DFT results

La3Pt2Au3 [Cmcm, no. 63]
functional: r²SCAN
electrons per atom (filled shells, Au 5d): 9.6
band centre from the Fermi level (filled shells, Au 5d): -4.80 eV

KInCl2 [P4/mmm, no. 123]
functional: r²SCAN+rVV10
electrons per atom (filled shells, K 3p): 6.0
band centre from the valence band top (filled shells, K 3p): -13.81 eV
electrons per atom (filled shells, In 5s): 1.9
band centre from the valence band top (filled shells, In 5s): -3.08 eV
electrons per atom (filled shells, In 5p): 0.8
electrons per atom (filled shells, Cl 3p): 5.6

SrHfF6 [Cmme, no. 67]
functional: r²SCAN
electrons per atom (filled shells, Hf 5d): 1.4
band centre from the valence band top (filled shells, Hf 5d): -2.77 eV
electrons per atom (filled shells, F 2p): 5.6
band centre from the valence band top (filled shells, F 2p): -1.54 eV

Ca(NH3)(H5BN)2 [P21/c, no. 14]
functional: r²SCAN+rVV10
electrons per atom (filled shells, B 2p): 2.4
band centre from the valence band top (filled shells, B 2p): -2.73 eV
electrons per atom (filled shells, N 2p): 4.4
band centre from the valence band top (filled shells, N 2p): -4.12 eV
electrons per atom (filled shells, H 1s): 0.7
band centre from the valence band top (filled shells, H 1s): -4.24 eV

Nb12RuSn3 [Pmmm, no. 47]
functional: r²SCAN
electrons per atom (filled shells, Sn 5p): 2.8
band centre from the Fermi level (filled shells, Sn 5p): -3.37 eV

RbEu3F10 [Fm-3m, no. 225]
functional: r²SCAN
electrons per atom (filled shells, Rb 4p): 5.9
band centre from the valence band top (filled shells, Rb 4p): -7.58 eV
electrons per atom (filled shells, Eu 5d): 0.9
band centre from the valence band top (filled shells, Eu 5d): -3.26 eV
electrons per atom (filled shells, Eu 4f): 6.1
band centre from the valence band top (filled shells, Eu 4f): -0.56 eV

CH3Cl3Te [P21/c, no. 14]
functional: r²SCAN+rVV10
electrons per atom (filled shells, C 2p): 3.5
band centre from the valence band top (filled shells, C 2p): -4.15 eV
electrons per atom (filled shells, H 1s): 0.6
band centre from the valence band top (filled shells, H 1s): -4.50 eV
electrons per atom (filled shells, Te 5s): 1.8
band centre from the valence band top (filled shells, Te 5s): -10.48 eV

BaCaTiF7 [P21/c, no. 14]
functional: r²SCAN+U
electrons per atom (filled shells, Ba 5p): 6.0
band centre from the valence band top (filled shells, Ba 5p): -12.38 eV
electrons per atom (filled shells, Ti 3d): 1.9
band centre from the valence band top (filled shells, Ti 3d): -3.62 eV
electrons per atom (filled shells, F 2p): 5.7
band centre from the valence band top (filled shells, F 2p): -5.44 eV